Computed values

Hf2 Mn1 Ru1 [Fm-3m, no. 225]
functional: rMS-RPBEl
electronic DOS in a window of about ±0.2 eV centered on the Fermi energy: 0.817 states/eV per atom
mean carrier speed at the Fermi energy: 4.066 10⁵ m/s
degree of spin polarisation around EF: -17.70 %
largest atomic spin magnetic moment: 0.129 Bohr magnetons

Hg4 Mn1 Se2 Te3 [Imm2, no. 44]
functional: PBEsol+DMFT
remark: not the ground state
largest lasting magnetic moment of any d shell in the paramagnetic regime: 4.794 Bohr magnetons
highest instantaneous on-site magnetic moment of the d electrons: 4.817 Bohr magnetons